Calculated properties

When GaTlF4 (C2/c, no. 15) is calculated with HSE, the cell volume per atom is 15.2 Å^3/atom.
We ran r2SCAN, Reuss's bound at 300 K on Eu2MgSi2O7 (P-421m) and found that its r2SCAN Reuss-averaged bulk modulus at 300 K is 91.5 GPa.
When GaLuSiO5 (Pbam, no. 55) is calculated with r²SCAN, the magnetization M is 0.00 Bohr magnetons per atom.
We ran r2SCAN+rVV10 on HfK4Te3Br2 (Cmcm, no. 63) and found that its enthalpy of formation is -1.47 eV per atom.
We ran GGA-PBEsol on Nb2Ba2O7 (Ima2, no. 46) and found that its cell volume per atom is 14.8 Å^3/atom.
When Ga2PbSiS6 (P1, no. 1) is calculated with r2SCAN+rVV10, the crystallographic density Dx is 4.16 g/cm3, the decomposition energy (negative if stable) is 16 meV per atom and the cohesive energy Ec is 4.03 eV per atom.
When Li4Y3Ge4 (Immm) is calculated with r²SCAN, the cell volume per atom is 18.8 Å^3/atom.
When BiMg4KAs2 (P4mm, no. 99) is calculated with r²SCAN, the crystallographic density Dx is 3.76 g/cm3 and the cohesive energy Ec is 2.64 eV per atom.